{"formula": "B2 InPd", "case": "dilute limit of As doping", "xc": "r2SCAN", "remark": "it replaces In", "dissolution energy at saturation [eV]": 0.80, "volume difference relative to the pure host [Å³ per solute atom]": 0.8}